First-principles data

[HISS] Ag3Ga2(0001) (space group R-3), 10.7 Å slab: E_vac − EF = 4.00 eV
[LDA] MgScNi (space group P4/mmm), (110) surface, 9.0 Å film: E_vac − EF = 3.73 eV